Computed values

r2SCAN+rVV10 predicts that ordered Mg0.2Zn0.8O [I4/m, no. 87] has a K0 of 192 GPa.

r2SCAN+rVV10 predicts that tetragonal YOF [P4/nmm] has a K0 of 140 GPa.

DFT-LDA gives BaNiGe [Pnma, no. 62] a K0 of 51 GPa.

r2SCAN meta-GGA predicts that Th3ScN [Pm-3m, no. 221] has a K0 of 85 GPa.

r2SCAN meta-GGA gives HfNbSb [I4/mmm] a K0 of 135 GPa.

r2SCAN meta-GGA gives D03 triiron silicide a K0 of 175 GPa.

r2SCAN meta-GGA predicts that ZrNb3Al2C2 [Cm, no. 8] has a K0 of 171 GPa.

r2SCAN meta-GGA predicts that ZnAlAsS [Pmn21, no. 31] has a K0 of 74 GPa.

r2SCAN+U predicts that BaCo3(P2O7)2 [P21/c, no. 14] has a K0 of 92 GPa.

r2SCAN meta-GGA gives potassium vanadium trioxide (KVO3) [Pbcm, no. 57] a K0 of 32 GPa. Measurements on it find a bulk modulus of 84.7 GPa (single crystal, linear P-V fit, diamond-anvil single-crystal XRD).

r2SCAN meta-GGA gives KAu3In4 [Pnma, no. 62] a K0 of 40 GPa.

r2SCAN+rVV10 gives HfTaSe [P4/nmm, no. 129] a K0 of 79 GPa.

r2SCAN+rVV10 predicts that Bi2O2(SO3) [P1, no. 1] has a K0 of 56 GPa.

r2SCAN+rVV10 predicts that Mn5SiB2 [I4/mcm] has a K0 of 175 GPa.

r2SCAN meta-GGA predicts that Th4SbTe3 [P4/mmm, no. 123] has a K0 of 86 GPa.

r2SCAN meta-GGA predicts that Mg2Pt3In [Cmmm, no. 65] has a K0 of 151 GPa.

r2SCAN meta-GGA predicts that TlHg4Se5 [R3m, no. 160] has a K0 of 45 GPa.

r2SCAN meta-GGA gives monosodium cyanamide (NaCN2H) [Pbcm, no. 57] a K0 of 31 GPa.

r2SCAN meta-GGA gives Zn2SnGeAs4 [I-4, no. 82] a K0 of 66 GPa.

r2SCAN meta-GGA predicts that Ba24Sr11VO36 [P1] has a K0 of 76 GPa.

DFT-LDA gives ZrTaC2 [R-3m, no. 166] a K0 of 302 GPa.

r2SCAN meta-GGA predicts that Al2SeS2 [Cc] has a K0 of 36 GPa.

r2SCAN meta-GGA gives spinel CuIn5S8 a K0 of 76 GPa.

r2SCAN meta-GGA predicts that CuZr15O32 [P1, no. 1] has a K0 of 214 GPa.